DFT results

Within r²SCAN+rVV10, orthorhombic Bi$_2$Ni$_3$S$_2$ [Pmmn, No. 59] is found to have an E$_{form}$ of -0.32 eV/atom.
monoclinic YScB$_2$O$_6$ [C2, No. 5] was studied in DFT-r2SCAN, where its E$_{form}$ equals -3.23 eV/atom.
tetragonal Ta$_3$N$_4$ [P4/mmm, No. 123] was studied in DFT-r2SCAN, where its E$_{form}$ equals -1.09 eV/atom.
YAu3O3 [P1] was studied in DFT-r2SCAN, where its E$_{form}$ equals -1.43 eV/atom.
Within DFT-r2SCAN, monoclinic ScCuSrF$_6$ [P2$_1$, No. 4] is found to have an E$_{form}$ of -3.53 eV/atom.
defect chalcopyrite mercury gallium selenide was studied in r²SCAN+rVV10, where its E$_{form}$ equals -0.60 eV/atom.
Within r²SCANh, half-Heusler MgLiP is found to have an E$_{form}$ of -0.92 eV/atom.
tetragonal Zn$_3$Mn$_2$V$_5$ [P4/mmm, No. 123] was studied in DFT-r2SCAN, where its E$_{form}$ equals -0.09 eV/atom.